Simulation summary

| Crystal | Case | Theory | Remark | Calculated band gap of the thin slab before the reaction step, including surface states [eV] | Slab HOMO energy vs. vacuum before the reaction step [eV] | LUMO level of the slab before the etch step (E_vac = 0) [eV] | Calculated electronic gap of the thin slab model at the TS geometry, counting surface states [eV] | Calculated Eg (thin slab with surface states, after the step, any gaseous product desorbed) [eV] | Vacuum-aligned highest occupied level of the product slab, free of gaseous products [eV] |
|---|---|---|---|---|---|---|---|---|---|
| geminal-silanol-terminated α-quartz SiO2(0001) (9.7 OH nm⁻²) | etch step (*O)SiF3 + Cl2(g) → *OCl + SiClF3(g) (Cl2 breaking the last Si-O back bond; once the site has reacted with 1 HF), A_cell = 1.44 nm² | HSE06-D3(BJ)//r2SCAN+rVV10 | - | 7.45 | -9.12 | -1.66 | 4.49 | 5.60 | -8.56 |
| Si(111), with one H on each top Si atom | etch step (*Si)SiI3 → *SiI + SiI2(g) (SiI2 leaving), 1.15 nm² cell | HSE06-D3(BJ)//r2SCAN+rVV10 | its k-points omit Γ, so the gap may be too wide | 1.85 | -5.55 | -3.69 | 1.63 | 1.85 | -5.46 |
| (0001)-oriented β-Si3N4 covered by NH2 and NH species at respective areal densities of 6.0 and 6.0 per nm² | etch step (*N)2(*NH)SiH + HF(g) + H2O(g) → (*N)2SiHF···*NH2 + H2O(g) (HF adding across the Si-N back bond (to *NH), with H2O as the proton's relay), A_cell = 1.50 nm² | HSE06-D3(BJ)//r2SCAN+rVV10 | - | 4.23 | -4.96 | -0.73 | 4.77 | 4.30 | -5.07 |